Simulation summary

We ran BEEF-vdW on a strontium dopant on a lanthanum site (Sr_La) in LaNbSi3 (#194) (1 in 6) and found that its density of states within about 0.4 eV of the Fermi level is 0.431 states/eV per atom. We ran r²SCAN+SOC on Ta2AlC (#160) and found that its density of states within about 0.4 eV of the Fermi level is 0.292 states/eV per atom. When a tin dopant on a silicon site (Sn_Si) in CaPd2GeSi (#107) (1 in 5) is calculated with r²SCAN+SOC, the density of states within about 0.4 eV of the Fermi level is 0.479 states/eV per atom. We ran HSE06 on the neutral oxygen interstitial (O_i) in Ag3GaBi3S8 (#166) (30-atom cell) and found that its density of states within about 0.4 eV of the Fermi level is 0.238 states/eV per atom. We ran HSE06 on a neutral oxygen monovacancy (V_O) (next to 2 Ti) in Ba3Ti2MoO9 (#164) (30-atom cell) (remark: doubtful: the run may have ended in a false, metastable or unconverged electronic or spin state) and found that its density of states within about 0.4 eV of the Fermi level is 0.303 states/eV per atom. When a phosphorus dopant on a nitrogen site (P_N) (site 2 of 8) in W2Mo5CrN8 (#156) (12.5% P) is calculated with PBEsol, the density of states within about 0.4 eV of the Fermi level is 0.467 states/eV per atom. We ran PBEsol on ordered In0.5Ga0.5Sb (#123) and found that its density of states within about 0.4 eV of the Fermi level is 0.557 states/eV per atom and its energy of mixing from InSb and GaSb in the Fm-3m structure is 30.30 meV/atom. We ran HISS on a cadmium dopant on a molybdenum site (Cd_Mo) in beta-MoB2 (#166) (1 in 8) and found that its density of states within about 0.4 eV of the Fermi level is 0.170 states/eV per atom. When Ba4Sr4Ca5 (#87) is calculated with AM05, the density of states within about 0.4 eV of the Fermi level is 1.519 states/eV per atom. We ran BEEF-vdW on a zirconium dopant on a hafnium site (Zr_Hf) (9-fold site) in Hf3CuGa3 (#12) (1 in 18) and found that its density of states within about 0.4 eV of the Fermi level is 0.579 states/eV per atom. We ran HSE06 on Mg5AgZn2 (#140) and found that its density of states within about 0.4 eV of the Fermi level is 0.263 states/eV per atom. When a chromium dopant on a manganese site (Cr_Mn) in MnPt3 (#194) (16.7% Cr) is calculated with HSE06, the density of states within about 0.4 eV of the Fermi level is 0.527 states/eV per atom, the spin polarisation near the Fermi level is 3.82 %, the net spin moment of the cell is 32.69 μB and the largest spin moment on one atom is 4.376 μB.